Formula & Case & Functional & Remark & Result \\
\hline
O diffusion along the Σ13 (31-40)[0001] symmetric tilt grain boundary in hcp Ru & - & PBEsol & the same calculation in r2SCAN missed its lab check & migration barrier of the interstitial O (along [0001]) 0.95 eV; migration barrier of the interstitial O (along [5-720]) 1.79 eV \\
rock salt-type ZnO:Na,Ga (25% Na, 25% Ga, relative to all cations) & fully relaxed, single Zn$_{24}$Na$_{12}$Ga$_{12}$O$_{48}$ SQS & PBEsol & not checked against measurements & lattice constant a 4.314 Å \\
low-density a-InGaZnO$_4$ model with ρ = 5.24 g·cm⁻³ & O atom (bonded to 2 In and 1 Ga; 3.35 Å from the defect) at an O vacancy holding one H (charge -1; as H on metal; the missing O was bonded to 1 In, 2 Ga and 1 Zn; nearest metals Zn at 1.6 Å, In at 2.0 Å, Ga at 2.3 Å, In at 3.2 Å and Ga at 3.4 Å) & r2SCAN & not checked against measurements; a learned potential made the glass; it may ionize in a larger cell; metals trap two of the electrons, and in HSE06 such forms are almost never as stable as charge +1; without the cell's charged background, about 0.2 eV higher per unit of positive charge; with the core hole its sign may differ & initial-state O 1s binding-energy shift (relative to its element's mean in the defect-free film) 0.16 eV; initial-state O 1s binding-energy shift (relative to the same atom without the defect) -0.14 eV \\
Au self-diffusion along the Σ7 (321)[-111] symmetric tilt grain boundary in fcc Au & - & PBEsol & the same calculation in r2SCAN missed its lab check & activation energy including any defect formation (along [-111]) 0.63 eV; activation energy including any defect formation (along [1-45]) 0.81 eV \\
an isolated pair of neutral Ge and Mo atoms & lowest electronic state found, head-on collision, by centre-of-mass energy & scalar-relativistic CCSD(T) & not checked against measurements & distance of closest approach (at 1000 eV) 0.616 Å \\
atomic N adsorbed on GaN(0001) where three quarters of the top Ga atoms bear NH$_2$ and one quarter bear NH$_3$ & coverage of 0.95 nm⁻² & r2SCAN+rVV10 & not checked against measurements; the slab has an unscreened polarization field; at best metastable, as a reacted form is lower in r2SCAN+rVV10 & adsorption energy (negative if bound) -0.10 eV; adsorption energy (against half a free N2 molecule) 4.69 eV \\
SiH2I2 adsorbed on bare anatase TiO2(101) & coverage 0.86 per nm², intact & RPBE-D3//r2SCAN+rVV10 & not checked against measurements; at best metastable, as a reacted form is lower in r2SCAN+rVV10 & adsorption energy (negative if bound) -0.76 eV \\
Al(CH$_3$)ClF* → Al(CH$_3$)F* + Cl* on Al/Ir-terminated IrAl(110) & - & r2SCAN+rVV10//rev-vdW-DF2 & this method puts whole depositions too far uphill & reaction energy (each species adsorbed separately) 0.08 eV \\